Computed values

DFT-PBEsol run on lanthanum yttrium scandium oxide LaY2Sc3O9 (Cm) finished: electron effective mass = 1.05 m_e
DFT-HSE06 run on Cs2MgBr2Cl2 (I4/mmm) finished: electron effective mass = 0.39 m_e
rVV10 run on ScSeCl (Pmmn), sheet, 3 layers (remark: doubtful) finished: electron effective mass = 2.64 m_e
HSE06+D3(BJ) run on Bi2PoSe2 (R3m), sheet, 2 layers finished: electron effective mass = 0.09 m_e
DFT-r2SCAN run on Cu2CdSiS2Te2 (Fmm2) (remark: doubtful) finished: electron effective mass = 0.19 m_e
DFT-PBEsol run on K2Na2OBr2 (I4/mmm) finished: electron effective mass = 0.36 m_e
DFT-r2SCAN run on CsK5S6 (Amm2) finished: electron effective mass = 0.52 m_e
WC run on Mg2HgZnSe2S2 (C2) finished: electron effective mass = 0.15 m_e
DFT-r2SCAN run on In3As2P (Cmc21) finished: electron effective mass = 0.03 m_e
r²SCAN+rVV10 run on Ga4Se3S (C2/m), 2D sheet, 2-layer slab finished: electron effective mass = 0.27 m_e
rev-vdW-DF2 run on Ge6TeS5 (Cm) (remark: doubtful) finished: electron effective mass = 0.36 m_e
GAM run on Bi3Sb5O14 (P1) finished: electron effective mass = 1.24 m_e
HSEsol run on Zn2Ga2N2SO (Pm) finished: electron effective mass = 0.19 m_e
OFR2 run on magnesium gallium telluride MgGa2Te4 (I-42m) finished: electron effective mass = 0.13 m_e
DFT-HSE06 run on Be2SnSiSb3As (P1) finished: electron effective mass = 0.26 m_e
DFT-HSE06 run on AgZnPO4 (I-4) finished: electron effective mass = 0.45 m_e
r²SCAN+rVV10 run on GaAl4P2As3 (I-4m2) (remark: doubtful) finished: electron effective mass = 0.33 m_e
N12 run on Zr2Au2AlGa intermetallic (P-4m2) (remark: doubtful: the gap is so narrow that the bands may be inverted) finished: electron effective mass = 0.16 m_e
WC run on barium copper bismuth telluride BaCuBiTe3 (P21/m) finished: electron effective mass = 0.20 m_e
DFT (LDA) run on KNaPH (P3m1) finished: electron effective mass = 0.24 m_e
HISS run on Au2BrI (P42cm), 2D sheet, layer number N = 1 finished: electron effective mass = 1.26 m_e
DFT-r2SCAN run on strontium lead sulfide Sr4PbS5 (I4/mmm) finished: electron effective mass = 0.24 m_e
DFT-r2SCAN run on ZnCd5Se3Te2S (Pm) finished: electron effective mass = 0.10 m_e
DFT-PBEsol run on bismuth tungsten oxide Bi2WO6 (C2/m) (remark: doubtful) finished: electron effective mass = 2.24 m_e